HSE06 predicts that In<sub>4</sub>ScLuS<sub>8</sub> (C2/m) ((010)-plane biaxial strain: -2%) has a density of states within about 0.4 eV of the Fermi level of 0.338 states/eV per atom, an energy relative to the unstrained cell of 4.334 meV/atom and a mean in-plane stress, positive in tension of -1.425 GPa.
PBEsol predicts that SnTe<sub>3</sub> (P4/mmm) has a volume of 31.2 Å³/atom.
AM05 gives Al<sub>5</sub>As<sub>2</sub>Sb<sub>3</sub> (R3m) an electron effective mass of 0.10 m_e.
optB88-vdW gives VTi<sub>2</sub>WC<sub>4</sub> (R3m) a density of states within about 0.2 eV of the Fermi level of 0.442 states/eV per atom.
PBEsol predicts that CdZr<sub>5</sub> (P4/mmm) has a volume of 21.8 Å³/atom.
r2SCAN gives Al<sub>3</sub>As<sub>2</sub>Sb (P3m1) a theoretical band gap of 1.05 eV.
SG4 predicts that RuHf<sub>3</sub>CN<sub>3</sub> (Pm-3m) (remark: without LO-TO splitting) has a highest zone-center phonon of 621 cm-1.
PET-OMat-S (machine-learned potential) predicts that Cd<sub>4</sub>Ca<sub>4</sub>Si<sub>3</sub>Ge (I4mm) has a shear modulus (Hill average) of 29.26 GPa, a Young's modulus (Hill average) of 73.08 GPa, a highest zone-centre vibration of the computed cell of 236.6 cm⁻¹, an energy of mixing from CaCdGe and CaCdSi in the P4/nmm structure of 1.100 meV/atom, a Poisson's ratio (Hill average) of 0.249 and a longitudinal speed of sound in a polycrystal of 4.429 km/s.
MACE-MPA-0 (machine-learned potential) gives WRu2Ni (P4/mmm) (-2% uniaxial strain along [001]) a lowest optical phonon at the zone centre (negative if imaginary) of 117.9 cm⁻¹.
HSE06 gives HgZn3SSe3 (Cm) a mean distance from Zn to its 4 nearest neighbours of 2.450 Å.
PBEsol gives SnNiRhCd (F-43m) a formation energy of -0.20 eV/atom.
PET-OMAD-S (machine-learned potential) gives Al3BP4 (P-4m2) a volume of 18.0 Å³/atom.
r2SCAN predicts that Ga<sub>4</sub>In<sub>3</sub>SbAs<sub>6</sub> (Cm) has a mean distance from Ga to its 4 nearest neighbours of 2.499 Å.
LDA predicts that SnCaI<sub>4</sub> (C2/m) has a formation energy of -1.46 eV/atom.
PBEsol gives SnLiY<sub>2</sub> (P4/mmm) a lowest optical phonon at the zone centre (negative if imaginary) of 92.27 cm⁻¹.
PBEsol gives Ca<sub>2</sub>BaPAs (P4mm) (using the BaCa<sub>2</sub>PSb cell parameters) (remark: without LO-TO splitting) a highest zone-center phonon of 312 cm-1.